Computed values

Br6GaNa2Pu (No. 146); r2SCAN+U; energy above hull (E_hull) 51 meV per atom; ρ 4.23 g/cm³